{"formula": "InBr3", "case": "two-dimensional structure", "xc": "HSEsol", "ionization potential [eV]": 8.19}
{"formula": "Sr2HfNbO6", "sg": "P4/mmm", "xc": "MACE-MPA-0 (machine-learned potential)", "shear modulus (Hill average) [GPa]": 82.74, "Young's modulus (Hill average) [GPa]": 212.1, "elastic constant C11 [GPa]": 330.6, "elastic constant C12 [GPa]": 74.88, "elastic constant C13 [GPa]": 82.28, "elastic constant C33 [GPa]": 318.2}
{"formula": "C2H7N3O2", "sg": "P-1", "case": "+2.4% biaxial strain parallel to (010), zero out-of-plane strain", "xc": "rVV10", "mean electron effective mass [electron masses]": 3.65}
{"formula": "N3I", "sg": "Cmc2_1", "case": "4 GPa", "xc": "rev-vdW-DF2", "volume [Å³ per atom]": 16.5}
{"formula": "ordered PbMg0.5Hg0.5Te2", "sg": "Cmmm", "xc": "PET-MAD-S 1.6 (machine-learned potential)", "remark": "without LO-TO splitting", "highest zone-center phonon frequency [cm⁻¹]": 234}
{"formula": "YScTl2Se4", "sg": "P2/m", "xc": "PET-OMat-S (machine-learned potential)", "shear modulus (Hill average) [GPa]": 22.96, "Young's modulus (Hill average) [GPa]": 57.87, "Poisson's ratio (Hill average)": 0.260, "longitudinal speed of sound in a polycrystal [km/s]": 3.341, "transverse speed of sound in a polycrystal [km/s]": 1.902, "elastic Debye temperature [K]": 207.1}
{"formula": "YLuFe2In4", "sg": "Amm2", "xc": "PBEsol+DMFT", "theoretical band gap [eV]": 0.00}
{"formula": "Zr4TiMg5", "sg": "P4/mmm", "xc": "DFT-PBEsol", "reflectance at 589 nm [%]": 68.40, "refractive index at 589 nm": 2.695, "extinction coefficient at 589 nm": 4.523, "refractive index at 193 nm": 1.817, "extinction coefficient at 193 nm": 1.987}